First-principles data

Compound & Case & Functional & Remark & Dissociation energy at 0 K [eV] \\
\hline
the gas-phase dissociation SiH2(NiPr2) → SiH(NiPr2) + H & - & B2GP-PLYP-D3(BJ)//ωB97X-D3(BJ) & not checked against measurements & 2.11 \\
the gas-phase dissociation c-C4F7 → c-C4F6 + F & parent molecule: heptafluorocyclobutyl radical & r2SCAN-D4//ωB97X-D3(BJ) & not checked against measurements & 2.50 \\
gas-phase dissociation MoCl3(OMe) → MoCl2(OMe) + Cl & - & B2GP-PLYP-D3(BJ)//ωB97X-D3(BJ) & not checked against measurements & 3.46 \\
dissociation of WO2H2 into WO2H and H in the gas phase & - & r2SCAN-D4//ωB97X-D3(BJ) & not checked against measurements & 3.40 \\
cleavage of the SiH3–NSi2H6 bond in gas-phase SiH3(NSi2H6) & - & ωB97M-V//ωB97X-D3(BJ) & not checked against measurements & 4.68 \\
dissociation of SbCl3(PH3) into SbCl2(PH3) and Cl in the gas phase & - & CCSD(T)//ωB97X-D3(BJ) & not checked against measurements & 3.36 \\
cleavage of the SeO2–OH bond in gas-phase SeO2(OH) & - & PBE0-D3(BJ)//ωB97X-D3(BJ) & not checked against measurements & 1.18 \\
gas-phase dissociation GaMe(NH2) → Ga(NH2) + CH3 & - & CCSD(T)//ωB97X-D3(BJ) & not checked against measurements & 1.07 \\